Simulation summary

crystal  space group  case  functional  remark  formation enthalpy [eV]
ordered Sc$_{0.5}$Al$_{0.5}$N  No. 123  neutral V$_{\mathrm{Sc}}$ center, 64-atom supercell, referenced to the pure elements  LDA  doubtful: it includes the strain energy of another functional's geometry  9.39